Simulation summary

At the HISS level, an As2HfTi2Zr(100) slab (I4mm) (7.5 Å film) shows a N(E) within ~0.2 eV of EF of 0.644 states/eV per atom. According to r2SCAN+SOC, a La2Zn2Zr3(11-20) slab (R3m) (7.6 Å film) has a computed band-gap energy of 0.00 eV. According to BEEF-vdW, Ir3Mo2Rh3 (P-6m2) has a N(E) within ~0.4 eV of EF of 0.764 states/eV per atom. According to r2SCAN+rVV10, carbon on the boron site (C_{B}) in B2CrTa2 (P4/mbm) (1 in 12) has a N(E) within ~0.4 eV of EF of 0.263 states/eV per atom. According to SG4, a Ba2PdSr(010) slab (Immm) (12.1 Å film) has a WF of 2.21 eV. According to optB86b-vdW, cotunnite hafnium(IV) oxide has a computed widest band gap in the vicinity of the Fermi level of 3.438 eV and a computed gap between the highest occupied and lowest unoccupied levels of 3.438 eV. In experiments on HfO2 (phase not stated), the band gap is 5.8 eV (approximate). At the TM level, a neutral zirconium self-interstitial (Zr_{i}) in N4NbZr4 (I4/m) (36-atom cell, from the pure elements) (remark: doubtful: it includes the strain energy of another functional's geometry) shows a defect formation enthalpy ΔHf of 8.35 eV. According to rSCAN, bismuth on the lead site (Bi_{Pb}) in 4H-plumbous iodide (12.5% Bi) (remark: doubtful: the moment doesn't fit the electron count, so bands are partly filled on this k-mesh) has a total magnetic moment per cell of 0.559 Bohr magnetons and a maximum spin magnetic moment on a single atom of 0.269 Bohr magnetons. At the r2SCAN level, a (100)-oriented slab of As2CaFeNi (about 8 Å thick, with Sb for the outermost As) (remark: doubtful) shows a WF of 4.23 eV. At the HSE06 level, a neutral manganese-on-iridium antisite defect (Mn_{Ir}) in IrMnPt2 (P4/mmm) (32-atom cell) shows a N(E) within ~0.4 eV of EF of 0.531 states/eV per atom, a spin polarization ratio near the Fermi energy of 1.13 % and a maximum spin magnetic moment on a single atom of 4.358 Bohr magnetons. At the r2SCAN+rVV10 level, a Cs2I6Th(10-10) slab (P-3m1) (7.2 Å film) shows an ionization potential (IP) of 5.77 eV. At the r2SCAN+rVV10 level, a Co5Ge3(10-11) slab (P63/mcm) (9.3 Å film) (remark: doubtful: it includes the strain energy of another functional's geometry) shows a surface energy γ of 1.77 J m-2.